First-principles data

ZrTiV2N4 [P2/m], -1.2% biaxial strain in the (001) plane; GGA-PBE (remark: doubtful); volume 9.7 Å³/atom